1. Ag₂AuF in #160: r²SCAN shear elastic modulus 23.4 GPa, modulus of elasticity in tension 65.5 GPa, negative ratio of transverse to axial strain 0.40, crystal density 11.6 g cm⁻³, modulus of hydrostatic compression 108 GPa, elastic anisotropy index Aᵁ 1.0
2. Ba2Ag2Zn3 in C2/m: r²SCAN shear elastic modulus 14.2 GPa, modulus of elasticity in tension 37.7 GPa, negative ratio of transverse to axial strain 0.33, crystal density 5.96 g cm⁻³, modulus of hydrostatic compression 36.3 GPa, elastic anisotropy index Aᵁ 0.75
3. V₂MoS₆ in #12: r2SCAN+rVV10 shear elastic modulus 27.7 GPa, modulus of elasticity in tension 69.1 GPa, negative ratio of transverse to axial strain 0.25, crystal density 4.04 g cm⁻³, modulus of hydrostatic compression 39.0 GPa, elastic anisotropy index Aᵁ 6.4
4. Zn₂MnO₃ in #9: r2SCAN+U shear elastic modulus 34.4 GPa, modulus of elasticity in tension 95.4 GPa, negative ratio of transverse to axial strain 0.39, crystal density 5.26 g cm⁻³, modulus of hydrostatic compression 139 GPa, elastic anisotropy index Aᵁ 1.9
5. Ti₃TeCl₇ in #156: r2SCAN+U+rVV10 shear elastic modulus 9.5 GPa, modulus of elasticity in tension 23.7 GPa, negative ratio of transverse to axial strain 0.25, crystal density 3.05 g cm⁻³, modulus of hydrostatic compression 13.4 GPa, elastic anisotropy index Aᵁ 5.8
6. YAgGe in #216: r²SCAN shear elastic modulus 32.3 GPa, modulus of elasticity in tension 85.7 GPa, negative ratio of transverse to axial strain 0.33, crystal density 6.57 g cm⁻³, modulus of hydrostatic compression 83.3 GPa, elastic anisotropy index Aᵁ 0.38
7. C9H6DyN3O7 in P-1: r2SCAN+rVV10 shear elastic modulus 15.2 GPa, modulus of elasticity in tension 39.5 GPa, negative ratio of transverse to axial strain 0.30, crystal density 2.74 g cm⁻³, modulus of hydrostatic compression 25.0 GPa, elastic anisotropy index Aᵁ 3.9
8. LaPd₄Bi₄ in #87: r2SCAN+rVV10 shear elastic modulus 20.1 GPa, modulus of elasticity in tension 54.9 GPa, negative ratio of transverse to axial strain 0.36, crystal density 10.4 g cm⁻³, modulus of hydrostatic compression 65.6 GPa, elastic anisotropy index Aᵁ 0.59
9. Cu₂AuZn₈ in #44: r²SCAN shear elastic modulus 43.1 GPa, modulus of elasticity in tension 114 GPa, negative ratio of transverse to axial strain 0.33, crystal density 9.06 g cm⁻³, modulus of hydrostatic compression 109 GPa, elastic anisotropy index Aᵁ 0.29
10. Gd₂MoO₃(SeO₃)₃ in #2: r²SCAN shear elastic modulus 37.6 GPa, modulus of elasticity in tension 97.2 GPa, negative ratio of transverse to axial strain 0.29, crystal density 5.73 g cm⁻³, modulus of hydrostatic compression 76.9 GPa, elastic anisotropy index Aᵁ 1.4
11. Hf₄InC₂As in #187: r²SCAN shear elastic modulus 101 GPa, modulus of elasticity in tension 248 GPa, negative ratio of transverse to axial strain 0.23, crystal density 11.5 g cm⁻³, modulus of hydrostatic compression 153 GPa, elastic anisotropy index Aᵁ 0.02
12. ZnSc2S4 in Pnma: r²SCAN shear elastic modulus 38.6 GPa, modulus of elasticity in tension 99.4 GPa, negative ratio of transverse to axial strain 0.29, crystal density 3.25 g cm⁻³, modulus of hydrostatic compression 77.8 GPa, elastic anisotropy index Aᵁ 0.03